| Crystal | Symmetry | Functional | Result |
|---|---|---|---|
| ThPa2O6 | P-3m1 | DFT-HSE06 | sizes of the largest moments within atomic spheres (Pa) 0.79 μB |
| Ca2InMoO6 | C2/m | DFT-HSE06 | sizes of the largest moments within atomic spheres (Mo) 0.51 μB |
| pyrochlore Cu<sub>2</sub>Hg<sub>2</sub>SF<sub>6</sub> | - | DFT-HSE06 | sizes of the largest moments within atomic spheres (Cu) 0.86 μB |
| NiAl2Br8 | C2/c | DFT-HSE06 | sizes of the largest moments within atomic spheres (Ni) 1.65 μB |
| Na7Co2O6 | Cc | DFT-HSE06 | sizes of the largest moments within atomic spheres (Co) 2.77 μB; sizes of the largest moments within atomic spheres (O) 0.33 μB |
| Mn2 O24 P6 Ti3 W1 | R3 | DFT-HSE06 | sizes of the largest moments within atomic spheres (Mn) 4.39 μB; sizes of the largest moments within atomic spheres (W) 1.41 μB; sizes of the largest moments within atomic spheres (Ti) 0.70 μB |
| Cu1 O3 Pd1 | P-1 | DFT-HSE06 | sizes of the largest moments within atomic spheres (Cu) 0.73 μB |
| Ca2 Mg1 O6 Pt1 | C2/m | DFT-HSE06 | sizes of the largest moments within atomic spheres (Pt) 0.65 μB; sizes of the largest moments within atomic spheres (O) 0.21 μB |
| Ca3 Fe2 O12 Re2 | P1 | DFT-HSE06 | sizes of the largest moments within atomic spheres (Fe) 3.55 μB |
| CuMg30MnO32 | P4/mmm | DFT-HSE06 | sizes of the largest moments within atomic spheres (Mn) 4.21 μB; sizes of the largest moments within atomic spheres (Cu) 0.76 μB |
| Rb2InAt6O18 | R-3 | DFT-HSE06 | sizes of the largest moments within atomic spheres (O) 0.10 μB |
| gillespite II (BaFeSi<sub>4</sub>O<sub>10</sub>) | - | DFT-HSE06 | sizes of the largest moments within atomic spheres (Fe) 3.40 μB |